Simulation summary

rSCAN gives Si3W2C2N3 in R3m (at 16 GPa) a computed E_gap of 0.00 eV. OFR2 gives Sr4As2ClBr in Cmmm (P2/m-type order, 62% pairs of dissimilar atoms) (remark: doubtful: it includes the strain energy of another functional's geometry) a relative energy vs. the P2/m ordering with 46% heteroatomic pairs of 52.01 meV/atom. rev-vdW-DF2 predicts that Au6BBi2 in Fm-3m (with the lattice vectors of Pd6BBi2) has a computed E_gap of 0.00 eV. PET-OMAD-S (machine-learned potential) predicts that Cu2GeAs2 in I-42d has a volume of 18.4 Å3/atom.